According to r2SCAN+rVV10, Th2ReTe [R-3m] has a net moment of 0.0 μB/atom.